HSE06 predicts that Ge1 O4 W1 (I$\bar{4}$m2) has a theoretical bandgap energy of 0.0 eV. Experimentally, unstrained BaSnO3 (perovskite, Pm-3m) has a band gap of 3.1 eV. SCAN predicts that BaSnO3 (I4/m) (on the lattice of BaTiO3) has a theoretical bandgap energy of 2.3 eV. GGA-PBEsol predicts that O6 Sn1 Sr2 Ti1 (P4/mmm) (at 9 GPa) has a theoretical bandgap energy of 3.1 eV. HSE06 gives Al2 As1 P1 (P$\bar{4}$m2) (uniaxially strained by -1% along [110]) a theoretical bandgap energy of 2.0 eV. optB88-vdW gives In2 Pb1 Sn1 Sr2 (P3m1) a theoretical bandgap energy of 0.0 eV. Experiment gives InGaO3 (β-Ga2O3 type, C2/m) a band gap of 3.3 eV (approximate). PW91 gives InGaO3 (R3) (R3 order with 88% unlike pairs) a theoretical bandgap energy of 1.3 eV. GGA-PBE predicts that Ge1 Ni1 Pd1 Si1 (Pmc2$_{1}$) (ε$_{biax}$ = -1% in the (001) plane) has a theoretical bandgap energy of 0.0 eV. HSE06@PBE predicts that Mo2 Se1 Te3 (P3m1) has a theoretical bandgap energy of 0.9 eV. LDA predicts that TaNbC (P3m1) (+4.5% biaxial strain in the (10-10) plane, other dimensions held) has a theoretical bandgap energy of 0.0 eV. HSE06 predicts that S3 Se1 Sn6 Te2 (C2/m) has a theoretical bandgap energy of 0.0 eV. RPBE predicts that Al2 La1 O6 Sc1 (Fm$\bar{3}$m) has a theoretical bandgap energy of 1.7 eV. PBE0@PBE gives WMoSSe3 (P3m1) (+1.6% uniaxial strain along [11-20]) a theoretical bandgap energy of 1.5 eV.